Computed values

Rb<sub>2</sub>LuGaBrCl<sub>5</sub> (P1) was studied in HSE06 hybrid DFT, where its hole mass (harmonic mean over directions) equals 0.851 m_e, its shear modulus (Hill average) equals 5.19 GPa, its Young's modulus (Hill average) equals 14.13 GPa, its highest zone-centre vibration of the computed cell equals 262.6 cm⁻¹, its Poisson's ratio (Hill average) equals 0.361 and its longitudinal speed of sound in a polycrystal equals 2.661 km/s.